First-principles data

We ran r2SCAN+rVV10 shifted to the HSE06 gap on C12H16N4NiO4S [C2/c] and found that its n(0) is 1.70, its ε_inf is 2.89, its refractive index n (λ = 589 nm) is 1.73, its static electronic birefringence is 0.201, its optical anisotropy Δn (589 nm) is 0.222 and its Abbe number is 34.
We ran HSE06 on TiCrYO₅ [Pbam] and found that its largest absolute integrated magnetization in any Cr atomic sphere is 2.39 Bohr magnetons.
We ran r2SCAN on IrCo₃Hf₄ [R3̄m] and found that its ħω_p is 3.46 eV, its root-mean-square Fermi velocity is 4.45 ×10⁵ m/s, its interconnect figure of merit ρλ is 19.4 ×10⁻¹⁶ Ω m², its ω_p,min is 3.38 eV, its largest principal plasma frequency is 3.59 eV and its resistivity × MFP along the best axis is 18.0 ×10⁻¹⁶ Ω m².
When SnAl₅Ac₃O₁₄ [P321] is calculated with r2SCAN, the CBM effective mass is 0.41 mₑ.
When Mg(ClO₃)₂·2H₂O [P2₁/c] is calculated with r2SCAN+rVV10, the valence-band hole effective mass at an angle of 17° to a is 2.8 mₑ, the effective mass of holes in the b direction is 4.1 mₑ and the hole effective mass at 17 degrees from the direction perpendicular to the ab plane is 5.0 mₑ.
We ran r2SCAN on Fe₃Mn [I4/mmm] and found that its real dielectric function ε_1(633 nm) is -0.31 and its ε_2 at 633 nm is 13.
When PbPdNa [Fmmm] is calculated with r2SCAN, the density of states at the Fermi energy including spin-orbit interaction is 0.38 per eV per atom.
When Ga₄ZnAu₃La₂ [P4̄m2] is calculated with r2SCAN, the formation energy is -0.7 eV per atom.
When Al₂BaS₄ [Cccm] is calculated with r2SCAN+rVV10 shifted to the HSE06 gap, the direct optical absorption onset E_onset at 1 μm⁻¹ is 5.21 eV, the theoretical onset energy in excess of the band gap E_g is 0.41 eV, the direct optical absorption onset E_onset at 10 μm⁻¹ is 5.91 eV, the absorption coefficient at 589 nm from direct transitions is 0.00 per μm and the theoretical maximum power conversion efficiency of a 0.5 μm thick solar cell from direct absorption is 0.0 %.
When NiPSe [P2₁3] is calculated with r2SCAN, the C_abs/V of a small sphere in water (400–700 nm) is 9.6 μm²/μm³ and the C_abs/V of a small sphere in water (700–1350 nm) is 7.3 μm²/μm³.
We ran HSE06 on CsMoO2(PO4) [Fddd] and found that its theoretical minimum direct band gap is 4.38 eV and its theoretical band-gap energy (incl. SOC) is 4.32 eV.
We ran HSE06 on Al₃LaSrO₇ [Cmm2] and found that its theoretical E_g is 6.1 eV.
When zircon-type VSmO₄ is calculated with r2SCAN, the electron eff. mass (ab plane) is 1.3 mₑ and the electron mass parallel to the c-axis is 0.97 mₑ.
We ran r2SCAN on IrZr₂As [P2₁/m] and found that its V/N is 19 Å^3/atom.
We ran r2SCAN on Ni₂Co₅ [C2/m] and found that its bulk modulus B_0 is 221 GPa.
We ran r2SCAN on Zn₆Au₁₂Ge [R3̄] and found that its closest Au–Zn contact distance is 2.66 Å and its closest Au–Ge contact distance is 2.94 Å.